Mg7NiO8 in P4/mmm, temperature: 300, grain: 20 by Boltzmann equation in r²SCAN+U (remark: without scattering by spins) -> κl,avg (300 K, phonon BTE, r2SCAN+U) 32.98 W/m·K, r2SCAN+U BTE phonon thermal conductivity κph in the direction of poorest heat conduction at 300 K 26.38 W/m·K, ratio of κph along the most conductive direction to that along the least conductive (300 K, Boltzmann equation, r²SCAN+U) 1.38, mean phonon thermal conductivity κph at 300 K and 20 nm grain size calculated using r2SCAN with a Hubbard U correction 11.2 W/m·K
BiAgCa2 in #225 by r²SCAN+rVV10 -> rigidity modulus 27 GPa, elastic modulus 67 GPa
IrCaH3 in #63 by r²SCAN -> volume 10.3 Å³/atom
Sn3Mn8Ca4K4Sb5 in #99 by r²SCAN -> volume 27.2 Å³/atom